formula  case  method  remark  E_HOMO − E_HOMO(polar Pca2_1 film), anion-aligned [eV]  CBO with respect to the polar Pca21 film, aligned at the anions [eV]
monoclinic (P21/c) HfO2 with Sc on 6.25% of the cation sites and compensating vacancies on 1.56% of the O sites  clamped to the polar phase's (111) plane at -2% biaxial strain, in its own lowest orientation, one quasi-random Hf30Sc2O63 cell  HSE06 on r2SCAN+rVV10 geometries  not checked against measurements; the monoclinic phase is strongly distorted  -0.07  0.32